Computed values

formula, symmetry, system, method, remark, result
c-In₂O₃, -, "phosphorus-for-oxygen substitution (PO), charge +2, spin 1/2, about C1 symmetry, nucleus: O with 4 In at 2.13 to 2.24 Å, 3.55 Å from the atom with the most spin", HSE06, this charge is never the stable one, net p spin on the atom (in its PAW sphere) 0.026 electrons
alpha-BeO, -, "interstitial ruthenium atom (Ruᵢ), in the lowest form on its migration path", r2SCAN, a rival form or path lies close; not checked against measurements, "relaxation volume (charge +1, Fermi level at the valence band top) 22.6 Å³; relaxation volume (charge +1, Fermi level at the conduction band bottom) 30.5 Å³"
"hydroxylated α-cristobalite SiO₂(101) (single silanols, 4.9 OH/nm²)", -, "band of the Ta-O stretch of OH bonded to Ta (the lower in wavenumber of 2 such; one mode per cell) at the reacting site before the step Ta-O-H* + HfCl4 → Ta-O-HfCl3* + HCl (earlier: TaCl5 binds at O-H and loses Cl as HCl, then H2O replaces the grafted group's Cl with OH, releasing HCl (four times)), 1.6 nm² cell", rev-vdW-DF2, not checked against measurements, "infrared intensity (per cell, field normal to the surface) 18 km/mol"
isolated slab with 6 metal-atom layers built from bulk P42/nmc Hf₀.₅Zr₀.₅O₂ in the (101) orientation, -, "indexed on a 3.6 × 3.6 × 5.2 Å cell, Hf and Zr in alternate planes, bare, doped with 1 Ge for Hf per 45 Å² cell, dopants in the middle layers", r²SCAN+rVV10, not checked against measurements, "mean change on doping in the bond vectors of cation layer 1 (counted from the surface, mean of both faces) 0.11 Å; mean change on doping in the bond vectors of cation layer 2 (counted from the surface, mean of both faces) 0.14 Å; mean change on doping in the bond vectors of cation layer 3 (counted from the surface, mean of both faces) 0.22 Å"
pristine (0001) surface of hexagonal La₂O₃, -, "ordered monolayer of the sulfonic acid C4H10O3S (R-SO3H → RSO3* + H*, R = butyl, H* on a surface anion), 4.99 molecules per nm², 2 per cell", BEEF-vdW on rev-vdW-DF2 geometries, not checked against measurements; includes a rearrangement of the surface, "reaction energy per molecule (from the uncoated surface and the gas, negative if favourable) -1.76 eV"
monoclinic InAl₇N₈, Cm, "strontium-for-aluminum substitution (SrAl), an ordered alloy, on the 2a site with 4 N neighbours at a mean 1.91 Å", r²SCAN with HSE06 band edges, a further charge may be stable; this method missed its lab check, highest stable charge 0.00 e; lowest stable charge -1 e
gaseous AlCl3(PH3), -, name: trichloro(phosphine)aluminium, binary-encounter-Bethe (BEB) theory on G0W0 levels//ωB97X-D3(BJ), not checked against measurements, electron energy at the peak of the ionization cross section 65 eV
"In-Ga-Zn oxide (amorphous, 3:2:1 metal atomic ratio)", -, "O atom (bonded to 3 In and 1 Ga; 3.09 Å from the defect) (the lower in coupling of 2 such) at interstitial H (charge +1; as a hydroxyl; nearest metals Ga at 2.4 Å, In at 2.6 Å, Ga at 2.7 Å, Ga at 3.1 Å and Ga at 3.2 Å)", r2SCAN, such values missed their lab check; a learned potential made the glass; includes a lasting rearrangement of the glass, quadrupole coupling C_Q of ¹⁷O -0.85 MHz; field-gradient asymmetry η 0.87
cubic Cu, Fm-3m, "(111) cleavage through a layer of substitutional S on Cu sites, 9.04 S per nm² or 1 per 2 primitive cells of the plane, neutral cell, cut between atomic planes 2.06 Å apart", r2SCAN, this method missed its lab check, "change in the relaxed work of separation per S atom (its segregation energy from the crystal to the new surface, negative if it embrittles) -1.33 eV; relative change in the relaxed work of separation (from the pure crystal's) -61.2 %"
luzonite Ga3AlAs4, P-43m, "Ti on Al's site, an ordered alloy, with the pure elements as reservoirs", r²SCAN with HSE06 band edges, not checked against measurements, formation energy with Fermi level in mid gap 0.82 eV; most stable charge with Fermi level in mid gap 0.00 e
single interstitial In atom in a-Pd₈₀Si₂₀, -, "relaxed from the largest voids, mean over sites", RPBE on r²SCAN geometries, the same calculation in r2SCAN missed its lab check; a learned potential made the glass; single hops understate the barrier to diffusion, barrier of the easiest single hop 0.81 eV
elementary step HCHO* → HCO* + H* on PF₃-covered Ir(111) with 2.9 preadsorbed PF₃ per nm², -, 1.03 nm² cell, harmonic transition-state theory on rev-vdW-DF2, this method missed its lab check on clean surfaces' barriers; the saddle is mainly another motion than the bond's breaking, "log10 of the forward rate constant in s⁻¹ (200 °C) 12.1; log10 of the forward rate constant in s⁻¹ (300 °C) 12.2; log10 of the forward rate constant in s⁻¹ (400 °C) 12.3; log10 of the backward rate constant in s⁻¹ (300 °C, per site at unit coverages) 5.6"